| Crystal | Case | Method | Remark | Result |
|---|---|---|---|---|
| non-crystalline In–Ga–Zn oxide with [In]:[Ga]:[Zn] = 2:1:1 | Ga atom (bonded to 4 O; 3.54 Å from the defect) at an O vacancy (charge +2; the missing O was bonded to 2 In and 2 Zn; nearest metals Zn at 1.8 Å, Zn at 2.1 Å, In at 2.3 Å, In at 2.7 Å and Ga at 3.3 Å) | DFT (r2SCAN) | not checked against measurements; a learned potential made the glass; includes a lasting rearrangement of the glass; without the cell's charged background, about 0.2 eV higher per unit of positive charge; with the core hole its sign may differ | initial-state contribution to the Ga 1s binding energy shift from the average over Ga atoms in the defect-free film 0.01 eV; Ga 1s binding energy shift without final-state effects, relative to the same atom in the absence of the defect -0.10 eV |
| non-crystalline In–Ga–Zn oxide with [In]:[Ga]:[Zn] = 4:1:1 | Ga atom (bonded to 4 O at 1.81 to 1.88 Å) (the higher in coupling of 2 such), pristine, quenched model 2 | LAK on r²SCAN geometries | such values missed their lab check; a learned potential made the glass | quadrupole interaction constant C_Q of the ⁷¹Ga nucleus 14.5 MHz |
| H2NCH2CH2NH2-assisted aqueous reaction Si(NHSiH3)2F-NHSiH3 + H2O (Si–N cleavage, silicon nitride cluster model) | with 3 extra explicit water molecules and 1 M etchant, via an associative route other than the lowest route identified | PBE0-D3(BJ)/SMD//B3LYP-D4 | this method missed its lab check; ωB97M-V's Si-N barriers are far below those from measured etch rates | largest free energy barrier at 25 °C measured from the reactants or any preceding minimum 48.6 kJ/mol |
| bcc Mo bicrystal with Si at its Σ3 (110) twist boundary | 0.84 nm² per solute atom | DFT (r2SCAN) | this method missed its lab check | impurity segregation energy from substitutional solution in bulk molybdenum, energetically most favourable site (negative if bound) -0.13 eV |
| wurtzite GaN alloyed with La at 16.7% of the cation sites | (0001) layer biaxially strained by +1%, one Ga40La8N48 quasirandom cell, no configurational averaging | r²SCAN+rVV10 | - | volume per cation site 25.66 Å³; c/a axial ratio 1.582; average internal structural parameter u 0.3831; σ∥ (mean in-plane stress, tensile positive) 3.1 GPa |
| the gas-phase protolysis SnCl2 + CH3OH → Sn(CH3O)Cl + HCl | - | ωB97X-D3(BJ) | - | r(Sn–O) for the bond formed in the first product 1.95 angstrom; Mayer bond order of the new Sn-O bond in the first product 0.97; partial atomic charge (Hirshfeld) on Sn in product 1 0.51 e; distance between the newly bonded H and Cl atoms in the second product 1.28 angstrom; H–Cl Mayer bond order in the second product (new bond) 0.99 |
| aqueous [Ir(OH)5(H2O)]²⁻ | octahedral, singlet | ωB97M-V/SMD//B3LYP-D4 with 12 explicit outer waters | - | average summed intrinsic atomic orbital charge of the outer-sphere waters -0.89 e |
| reactant complex of the gas-phase abstraction Ni(EtCp)2 + H → Ni(cyclo[C(CHCH3)CHCHCHCH])(EtCp) + H2 | spin doublet | ωB97X-D3(BJ) | - | C–H distance (bond broken in the reaction) 1.10 angstrom; C-H Mayer bond order (bond broken by the reaction) 0.93; internuclear distance R(H–H) of the bond created by the reaction 2.38 angstrom; H–H Mayer bond order (bond formed in the reaction) 0.00 |